Computed values

AM05 run on MgGeO3 ilmenite, -1.5% uniaxial deformation along [1-100] (remark: doubtful) finished: hole mass (harmonic mean over directions) = 1.621 m_e